Calculated properties

An O substitutional in C (#141) ((001)-oriented, in-plane biaxial strain of -1%, 1 of 32 sites doped) was studied in DFT-PBE (remark: doubtful: it includes the strain energy of another functional's geometry), where its substitution energy E_sub equals 5.74 eV.
Within BLYP+D3, Mg₂Cs₂Br₃I₃ (#187) is found to have an atomic volume of 39.7 Å3/atom.
Within DFT (LDA), Nb is found to have a density of states within about 0.2 eV of the Fermi energy of 1.454 states/eV per atom and an average vF of 5.821 10⁵ m/s.
An O dopant on a Br site in ordered CdCl₁.₅Br₀.₅ (#156) (1 out of 4) was studied in PBE+D3(BJ), where its a-axis length equals 3.860 Å, its lattice constant c equals 11.93 Å, its ⟨d⟩ from the doped site to its 3 NNs equals 2.288 Å and its relative change in volume per atom equals -1.351 %.
Within DFT-PBEsol, the (101̄0) surface plane of SiC (#194) (7.4 Å thick layer) is found to have a vacuum work function of 6.06 eV. Experiment gives SiC (phase not stated) a work function of 3.5 eV (effective Richardson value, thermionic emission).
AgCo (#123) was studied in r2SCAN+rVV10, where its density of states within about 0.4 eV of the Fermi energy equals 0.585 states/eV per atom, its spin polarisation in the vicinity of the Fermi level equals -53.54 % and its largest local spin magnetic moment μ_spin equals 2.000 μ_B.
Within revTPSS, a Sn dopant on a B site (site 1 of 2) in BN (#187) (1 out of 18) (remark: doubtful: it includes the strain energy of another functional's geometry) is found to have a substitution energy E_sub of 6.17 eV.
ordered Al₁.₂₅In₀.₇₅O₃ (#1) was studied in DFT-PBE (remark: doubtful), where its harmonic average of the effective mass of holes over crystal directions equals 4.275 m_0.
Within DFT-PBE, the (001) surface plane of FeB-type HfSi (7.9 Å thick layer) is found to have a surface energy of 2.32 J m-2.
A (10-10) film of TaMo3N4 (about 7 Å thick, with As for the outermost N) was studied in DFT-PBEsol, where its average nearest-neighbor distance equals 2.201 Å, its separation of the outermost nuclei along the surface normal equals 8.597 Å and its substituent–host nearest-neighbor distance in the film equals 2.653 Å.
Within DFT-PBE, Os₃BeMn₄Ti₈ (#221) is found to have a VRH shear modulus G of 68.91 GPa, a Hill-averaged Young's modulus of 184.5 GPa, an enthalpy of mixing ΔH_mix from the Fm3̄m end members Ti₂MnOs and Ti₂MnBe of 21.98 meV/atom, a VRH Poisson's ratio of 0.339, an isotropic aggregate VP of 5.653 km s⁻¹ and an aggregate shear-wave velocity VS of 2.792 km s⁻¹.
The (100) surface plane of CdBaSbF (#129) (7.0 Å thick layer) was studied in r2SCAN+D3(BJ), where its ionization energy equals 3.35 eV.
SiO2 (I-4m2) was studied in DFT-HSE06, where its calculated widest gap in the density of states around EF equals 7.382 eV and its calculated E_gap (HOMO-LUMO) equals 7.382 eV. In experiments on SiO2 (phase not stated), the band gap is 9.0 eV (300 K).
The (111) surface of Sn (Fm-3m) (16.4 Å film) was studied in DFT-PBEsol, where its average nearest-neighbor distance equals 3.274 Å, its slab thickness between the outermost nuclei equals 13.51 Å and its shortest interatomic contact equals 3.240 Å.
TiIn3O6 (R3) was studied in revPBE (remark: doubtful), where its density of states within about 0.4 eV of the Fermi energy equals 0.280 states/eV per atom and its spin polarisation in the vicinity of the Fermi level equals 46.55 %.
A 2D sheet of ordered In₀.₅Ga₀.₅Se was studied in DFT-PBE, where its a-axis length equals 3.945 Å and its separation of the outermost nuclei along the surface normal equals 5.127 Å.